Calculated properties

1. CuZr₄P (space group P4/mcc), r2SCAN lattice parameters and atomic positions: r2SCAN + SOC + Boltzmann transport with a constant relaxation time (remark: the same calculation in r2SCAN missed its lab check on Hall coefficients for a constant mean free path) weak-field ordinary Hall coefficient at 295 K with the magnetic field along the a axis 0.218 ×10⁻¹⁰ m³/C, ordinary weak-field Hall coefficient at 295 K with the field along the c axis (negative for electron-like carriers) 1.31 ×10⁻¹⁰ m³/C, ordinary Hall effect (OHE) coefficient averaged over orientations at 295 K (weak field, negative for electrons) 0.582 ×10⁻¹⁰ m³/C
2. SnCaLi (space group P-6m2), r2SCAN lattice parameters and atomic positions: LAK + Boltzmann transport with a constant mean free path (remark: the same calculation in r2SCAN missed its lab check) weak-field ordinary Hall coefficient at 295 K with the magnetic field along the a axis 15.1 ×10⁻¹⁰ m³/C, ordinary weak-field Hall coefficient at 295 K with the field along the c axis (negative for electron-like carriers) 14.8 ×10⁻¹⁰ m³/C, ordinary Hall effect (OHE) coefficient averaged over orientations at 295 K (weak field, negative for electrons) 15.0 ×10⁻¹⁰ m³/C
3. AuLuGe (space group P6₃mc), r2SCAN lattice parameters and atomic positions: HSE06 + Boltzmann transport with a constant relaxation time (remark: the same calculation in r2SCAN missed its lab check on Hall coefficients for a constant mean free path; the mean Hall coefficient's sign depends on the scattering that is assumed) weak-field ordinary Hall coefficient at 295 K with the magnetic field along the a axis 158 ×10⁻¹⁰ m³/C, ordinary weak-field Hall coefficient at 295 K with the field along the c axis (negative for electron-like carriers) 182 ×10⁻¹⁰ m³/C, ordinary Hall effect (OHE) coefficient averaged over orientations at 295 K (weak field, negative for electrons) 166 ×10⁻¹⁰ m³/C
4. PbHgNa₂ (space group Cmcm), r2SCAN-relaxed structure, c < b < a: LAK + Boltzmann transport with a constant mean free path (remark: the same calculation in r2SCAN missed its lab check; a component's sign depends on the scattering that is assumed; so anisotropic that a polycrystal's value can lie far from the mean) weak-field ordinary Hall coefficient at 295 K with the magnetic field along the a axis 19.7 ×10⁻¹⁰ m³/C, ordinary low-field Hall coefficient R_H for B ∥ b at 295 K (negative for electrons) 110 ×10⁻¹⁰ m³/C, ordinary weak-field Hall coefficient at 295 K with the field along the c axis (negative for electron-like carriers) 129 ×10⁻¹⁰ m³/C, ordinary Hall effect (OHE) coefficient averaged over orientations at 295 K (weak field, negative for electrons) 86.2 ×10⁻¹⁰ m³/C
5. BaAl2 (space group Fd-3m), r2SCAN structure: LAK + Boltzmann transport with a constant mean free path (remark: the same calculation in r2SCAN missed its lab check; the mean Hall coefficient's sign depends on the scattering that is assumed) low-field Hall coefficient R_0 at T = 295 K 4.11 ×10⁻¹⁰ m³/C
6. Rh₃Te₂ (space group Cmcm), structure optimized with r2SCAN, axes chosen so that b > c > a: LAK + Boltzmann transport with a constant relaxation time (remark: the same calculation in r2SCAN missed its lab check on Hall coefficients for a constant mean free path; the mean Hall coefficient's sign depends on the scattering that is assumed; so anisotropic that a polycrystal's value can lie far from the mean) weak-field ordinary Hall coefficient at 295 K with the magnetic field along the a axis -4.02 ×10⁻¹⁰ m³/C, ordinary low-field Hall coefficient R_H for B ∥ b at 295 K (negative for electrons) 2.71 ×10⁻¹⁰ m³/C, ordinary weak-field Hall coefficient at 295 K with the field along the c axis (negative for electron-like carriers) 1.80 ×10⁻¹⁰ m³/C, ordinary Hall effect (OHE) coefficient averaged over orientations at 295 K (weak field, negative for electrons) 0.164 ×10⁻¹⁰ m³/C
7. YRh2Ge2 (space group I4/mmm), r2SCAN structure: r2SCAN + SOC + Boltzmann transport with a constant mean free path (remark: the same calculation in r2SCAN missed its lab check; a component's sign depends on the scattering that is assumed) weak-field ordinary Hall coefficient at 295 K with the magnetic field along the a axis 4.65 ×10⁻¹⁰ m³/C, ordinary weak-field Hall coefficient at 295 K with the field along the c axis (negative for electron-like carriers) -1.99 ×10⁻¹⁰ m³/C, ordinary Hall effect (OHE) coefficient averaged over orientations at 295 K (weak field, negative for electrons) 2.44 ×10⁻¹⁰ m³/C
8. copper disulfide (CuS₂) (space group Pnnm), r²SCAN meta-GGA geometry, axes labelled b, a, c from longest to shortest: PBEsol + Boltzmann transport with a constant relaxation time (remark: the same calculation in r2SCAN missed its lab check on Hall coefficients for a constant mean free path) weak-field ordinary Hall coefficient at 295 K with the magnetic field along the a axis 1.69 ×10⁻¹⁰ m³/C, ordinary low-field Hall coefficient R_H for B ∥ b at 295 K (negative for electrons) 2.02 ×10⁻¹⁰ m³/C, ordinary weak-field Hall coefficient at 295 K with the field along the c axis (negative for electron-like carriers) 2.91 ×10⁻¹⁰ m³/C, ordinary Hall effect (OHE) coefficient averaged over orientations at 295 K (weak field, negative for electrons) 2.21 ×10⁻¹⁰ m³/C
9. RhNb (space group P2/m), relaxed using the r2SCAN functional, b the shortest axis and c the longest: PBEsol + Boltzmann transport with a constant relaxation time (remark: the same calculation in r2SCAN missed its lab check on Hall coefficients for a constant mean free path; the lattice has imaginary phonons at 295 K in one or more functionals) ordinary Hall effect (OHE) coefficient averaged over orientations at 295 K (weak field, negative for electrons) 1.26 ×10⁻¹⁰ m³/C
10. mercury (Hg) (space group P6/mmm), r2SCAN lattice parameters and atomic positions: PBEsol + Boltzmann transport with a constant mean free path (remark: the same calculation in r2SCAN missed its lab check; the lattice has imaginary phonons at 295 K in one or more functionals) weak-field ordinary Hall coefficient at 295 K with the magnetic field along the a axis -11.3 ×10⁻¹⁰ m³/C, ordinary weak-field Hall coefficient at 295 K with the field along the c axis (negative for electron-like carriers) -9.52 ×10⁻¹⁰ m³/C, ordinary Hall effect (OHE) coefficient averaged over orientations at 295 K (weak field, negative for electrons) -10.7 ×10⁻¹⁰ m³/C
11. YPdSn (space group Pnma), r2SCAN structure, axes b < a < c: r2SCAN + SOC + Boltzmann transport with a constant mean free path (remark: the same calculation in r2SCAN missed its lab check; a component's sign depends on the scattering that is assumed) weak-field ordinary Hall coefficient at 295 K with the magnetic field along the a axis 5.75 ×10⁻¹⁰ m³/C, ordinary low-field Hall coefficient R_H for B ∥ b at 295 K (negative for electrons) -0.148 ×10⁻¹⁰ m³/C, ordinary weak-field Hall coefficient at 295 K with the field along the c axis (negative for electron-like carriers) 2.49 ×10⁻¹⁰ m³/C, ordinary Hall effect (OHE) coefficient averaged over orientations at 295 K (weak field, negative for electrons) 2.70 ×10⁻¹⁰ m³/C
12. antiperovskite InTi₃C (space group Pm-3m): r2SCAN + Boltzmann transport with electron-phonon scattering (remark: this method missed its lab check on Hall coefficients for a constant mean free path) low-field Hall coefficient R_0 at T = 295 K 2.10 ×10⁻¹⁰ m³/C, lattice-scattering-limited Hall mobility at 295 K 4.9 cm²/Vs
13. YPd2Ga (space group Pnma), r2SCAN structure, axes c < b < a: PBEsol + Boltzmann transport with a constant mean free path (remark: the same calculation in r2SCAN missed its lab check) weak-field ordinary Hall coefficient at 295 K with the magnetic field along the a axis 1.75 ×10⁻¹⁰ m³/C, ordinary low-field Hall coefficient R_H for B ∥ b at 295 K (negative for electrons) 3.03 ×10⁻¹⁰ m³/C, ordinary weak-field Hall coefficient at 295 K with the field along the c axis (negative for electron-like carriers) 3.22 ×10⁻¹⁰ m³/C, ordinary Hall effect (OHE) coefficient averaged over orientations at 295 K (weak field, negative for electrons) 2.67 ×10⁻¹⁰ m³/C
14. Al₃Os₂ (space group I4/mmm), r2SCAN lattice parameters and atomic positions: r2SCAN + SOC + Boltzmann transport with a constant relaxation time (remark: the same calculation in r2SCAN missed its lab check on Hall coefficients for a constant mean free path; so anisotropic that a polycrystal's value can lie far from the mean) weak-field ordinary Hall coefficient at 295 K with the magnetic field along the a axis 2.29 ×10⁻¹⁰ m³/C, ordinary weak-field Hall coefficient at 295 K with the field along the c axis (negative for electron-like carriers) 3.68 ×10⁻¹⁰ m³/C, ordinary Hall effect (OHE) coefficient averaged over orientations at 295 K (weak field, negative for electrons) 2.75 ×10⁻¹⁰ m³/C
15. Pb₃NiLu₅ (space group P6₃/mcm), r2SCAN lattice parameters and atomic positions: LAK + Boltzmann transport with a constant mean free path (remark: the same calculation in r2SCAN missed its lab check) weak-field ordinary Hall coefficient at 295 K with the magnetic field along the a axis -6.78 ×10⁻¹⁰ m³/C, ordinary weak-field Hall coefficient at 295 K with the field along the c axis (negative for electron-like carriers) -4.22 ×10⁻¹⁰ m³/C, ordinary Hall effect (OHE) coefficient averaged over orientations at 295 K (weak field, negative for electrons) -5.92 ×10⁻¹⁰ m³/C
16. Ti₆Ge₅ (space group Ibam), r²SCAN meta-GGA geometry, axes labelled b, a, c from longest to shortest: r2SCAN + Boltzmann transport with a constant mean free path (remark: this method missed its lab check; the mean Hall coefficient's sign depends on the scattering that is assumed; the bands' parts of the mean Hall coefficient nearly cancel, so unequal scattering could change even its sign; so anisotropic that a polycrystal's value can lie far from the mean) weak-field ordinary Hall coefficient at 295 K with the magnetic field along the a axis 1.50 ×10⁻¹⁰ m³/C, ordinary low-field Hall coefficient R_H for B ∥ b at 295 K (negative for electrons) 0.062 ×10⁻¹⁰ m³/C, ordinary weak-field Hall coefficient at 295 K with the field along the c axis (negative for electron-like carriers) -3.52 ×10⁻¹⁰ m³/C, ordinary Hall effect (OHE) coefficient averaged over orientations at 295 K (weak field, negative for electrons) -0.653 ×10⁻¹⁰ m³/C